Calculated properties

Ti₂O(PO₄)₂·2H₂O (space group P1̄) by r2SCAN meta-GGA → n-type DOS effective mass 8.5 m_e, conduction-band effective DOS at room temperature 6.3e+20 per cm³, gap to the next-higher conduction band 0.01 eV, hole effective mass m_p* 3.5 m_e, m_dh* 3.6 m_e, N_V (300 K) 1.7e+20 per cm³
FeGeAsO (space group Pmc2₁) by r2SCAN meta-GGA (remark: elastically unstable) → elastic stiffness C11 149 GPa, elastic stiffness C12 61.2 GPa, elastic stiffness C13 19.2 GPa, elastic stiffness C22 95.7 GPa, elastic stiffness C23 36.4 GPa, elastic stiffness C33 43.4 GPa
Y₃Ru₂Sn₃ (space group C2/m) by r2SCAN meta-GGA → average interband ε₂ between 800 and 2500 nm 37
Nd₃AgSiSe₇ (space group P6₃) by r²SCAN+rVV10 → bulk modulus 64 GPa
K₄ZnP₂ (space group R3̄m) by r2SCAN meta-GGA → bandgap (r2SCAN, SOC not included) 1.39 eV
La3MgO (space group Pmmm) by r²SCAN+rVV10 (remark: metallic, and in good metals electrons carry most of the heat) → Pugh's ductility index (B/G) 1.76, longitudinal sound velocity 3.80 km s⁻¹, v_t 2.16 km s⁻¹, v_m 2.40 km s⁻¹, Debye temperature (Θ_D) 238 K, lower limit of lattice thermal conductivity 0.50 W m⁻¹ K⁻¹
Y₂AlTe (space group Cmcm) by r²SCAN+rVV10 → occupation n_5p per Te atom 4.5, tellurium 5p band centre (filled states only, Fermi level at zero) -4.08 eV
SrIn₄Se₇ (space group Pmn2₁) by r²SCAN+rVV10 → average QTAIM atomic volume of Sr 24.3 Å3, average QTAIM atomic volume of In 20.3 Å3, average QTAIM atomic volume of Se 36.7 Å3
YbCo₄O₈ (space group C2/m) by r²SCAN+U → enthalpy of formation -1.55 eV/atom
K₂CuTe₂ (space group C2/m) by r²SCAN+rVV10 → average QTAIM atomic volume of K 22.7 Å3, average QTAIM atomic volume of Cu 20.4 Å3, average QTAIM atomic volume of Te 49.2 Å3
CaCoSi4O10 (space group Ccce) by r²SCAN+U → calculated bandgap energy 3.40 eV
RbAgPtF₆ (space group P312) by r2SCAN meta-GGA → electron effective mass m* 10.00 m_e